Q: What does RPBE//r²SCAN+rVV10 give for the reaction O-SiH3* + HCOOH → O-SiH2(O2CH)* + H2 (co-reactant's ligand exchange; following O-H* + SiH3(NiPr2) → O-SiH3* + HNiPr2; the grafted Si is bonded to one O of the surface) on hydroxylated α-cristobalite SiO2(101) (single silanols, 4.9 OH/nm²) (1.63 nm² supercell) (remark: r2SCAN+rVV10 missed its lab check on barriers)?
A: The activation energy from the adsorbed state is 1.46 eV, the energy of the transition state with respect to the infinitely separated reactants is 1.13 eV and the reverse energy barrier from the product state before desorption is 1.61 eV.